When the boron self-interstitial (Bᵢ) in c-boron nitride (charge 0, spin 1/2, about C2v symmetry, nucleus: B with 3 N at 1.54 to 1.57 Å and 1 B at 1.55 Å, 2.33 Å from the atom with the most spin, mean of 2 alike) is calculated with HSE06 (remark: in a test radical the isotropic part was over 25% off the all-electron value), the smallest-magnitude ¹¹B A-tensor principal component is 78.6 MHz, the intermediate-magnitude principal value of the ¹¹B hyperfine tensor is 79.3 MHz, the largest-magnitude principal value of A(¹¹B) is 127 MHz and the core polarisation term of the ¹¹B isotropic HFCC is -18.2 MHz.